Simulation summary

According to DFT-LDA, the (111) Al₃Co surface in Pm3̄m (8.6 Å film) has a calculated bandgap of 0.0 eV.
According to GGA-PBEsol, the (110) MoReS₂Te₂ surface in Imm2 (5.0 Å film) has a surface energy γ of 0.6 J/m^2.
At the BLYP level, the Hᵢ⁰ defect in Ge₅SiN₈ in Pm (28-atom cell, from the pure elements) (remark: doubtful: it includes the strain energy of another functional's geometry) shows a formation energy E_f of 2.4 eV.
According to GGA-PBE, the (010) surface of SiO2 in Pna21 (7.1 Å film) has a VBM depth below vacuum of 8.1 eV. Experimentally, SiO2 (amorphous) has an ionisation energy of 9.4 eV.
At the PET-OMat-S+D3(BJ) (machine-learned potential) level, InSbY3Al3N8 in Pm shows a modulus of rigidity (Hill average) of 50.14 GPa, an E_VRH of 129.7 GPa, a highest zone-center phonon frequency of the computed cell of 783.4 cm^-1, a Poisson's ratio (Hill) of 0.293, a polycrystalline longitudinal sound velocity of 5.732 km/s and an aggregate shear-wave velocity VS of 3.100 km/s.
According to GGA-PBEsol, Ta substituting for Mo in a sheet of WMoTe4 (25% Ta) (remark: doubtful: the average over energy may be far from the value at the Fermi level itself, and can even change the other way) has a DOS within ~0.4 eV of EF of 0.293 states/eV per atom.
According to PET-MAD-S 1.6 (machine-learned potential), AuCuCd₂Pb₂ in F222 has a modulus of rigidity (Hill average) of 11.00 GPa and an E_VRH of 31.14 GPa.
According to MACE-MPA-0 (machine-learned potential), V substituting for W in D019 WCo3 in P63/mmc (1 in 6) has an energy of substitution of -0.3 eV.
According to r²SCAN, the (11-20) surface of Hg2SeTe in P3m1 (4.4 Å film) has a calculated minimum direct energy gap of 1.823 eV.
At the MACE-MPA-0+D3(BJ) (machine-learned potential) level, SrCaTi₂O₆ in I4̄2m shows a volume of 12 Å³ per atom.
At the r²SCAN level, the (112̄0) CdZn₂S₂Se surface in P3m1 (5.9 Å film) shows an average nearest-neighbor distance of 2.347 Å, a film thickness t from the outermost nuclear positions of 4.753 Å and a shortest interatomic distance of 2.258 Å.
At the PET-OMAD-S (machine-learned potential) level, In₃GaAl₄P₆As₂ in Cm shows a bulk modulus B of 71 GPa.
At the SevenNet-l3i5 (machine-learned potential) level, the (100) SnO₂ surface in I4/m (16.2 Å film) shows a surface energy γ of 0.8 J/m^2.
At the GGA-PBEsol level, Pb₂MoWO₈ in I4̄ shows an orientationally averaged effective hole mass (harmonic average) of 1.366 m_0, a modulus of rigidity (Hill average) of 26.06 GPa, an E_VRH of 70.02 GPa, a highest zone-center phonon frequency of the computed cell of 895.9 cm^-1, an excess enthalpy over a mechanical mixture of I41/a PbWO₄ and I41/a PbMoO₄ of 0.192 meV per atom and a Poisson's ratio (Hill) of 0.344.
According to r²SCAN, the V_Rh⁰ defect in RhCo in P6̄m2 (under +2% of biaxial strain in the (0001) plane, 36-atom cell, Co-rich) (remark: doubtful: it includes the strain energy of another functional's geometry) has a formation energy E_f of 2.1 eV.
According to HSE06@PBE, the (010) LiPbOI surface in C2/m (6.1 Å film) has a calculated minimum direct energy gap of 3.743 eV.